DFT results

1. InGaZnO4 in the amorphous phase, O atom (bonded to 1 In, 1 Ga and 2 Zn; 3.43 Å from the defect) at interstitial H (charge +1; as a hydroxyl; nearest metals Zn at 2.4 Å, Zn at 2.5 Å, Zn at 2.6 Å, In at 2.7 Å and Zn at 2.9 Å): LAK on r2SCAN geometries (remark: such values missed their lab check; a learned potential made the glass; includes a lasting rearrangement of the glass) ¹⁷O quadrupolar coupling constant C_Q 3.42 MHz
2. a-In–Ga–Zn–O with cation ratio In:Ga:Zn = 3:1:2, O atom (bonded to 1 In and 2 Zn; to 2 In and 2 Zn without the defect; 2.76 Å from the defect) at interstitial H (charge -1; as a hydroxyl; nearest metals In at 2.7 Å, In at 2.8 Å, In at 2.8 Å, Ga at 2.9 Å and Zn at 3.3 Å): HSE06 on r2SCAN geometries (remark: such values missed their lab check; a learned potential made the glass; it may ionize in a larger cell; metals trap two of the electrons, and in HSE06 such forms are almost never as stable as charge +1) ¹⁷O quadrupolar coupling constant C_Q 2.91 MHz